Simulation summary

wurtzite ZnO, arsenic at the oxygen position, charge 0, spin 1/2, about Cs symmetry, nucleus: Zn with 3 O at 1.96 to 1.98 Å and 1 As at 2.35 Å, 2.35 Å from the atom with the most spin | PBEsol on HSE06 geometries | quadrupole coupling eQVzz/h of ⁶⁷Zn: 17.7 MHz | net spin on the atom (in its Voronoi cell): 0.049 electrons